DFT results

Within r²SCAN+rVV10, the reaction O-H* + O-GaCl2* → (O)2GaCl* + HCl (later ligand exchange; following O-H* + GaCl3 → O-GaCl2* + HCl; the grafted Ga is bonded to one O and one OH of the surface) on amorphous SiO2 with 4.1 OH per nm² (1.45 nm² cell) (remark: one patch of a glass that a learned potential made) is found to have a highest occupied level of the slab (before the step, relative to vacuum) of -8.29 eV, a lowest unoccupied level of the slab (before the step, relative to vacuum) of -2.38 eV and a change in the cell's outward dipole (at the transition state, from the surface before the step) of 0.29 e Å.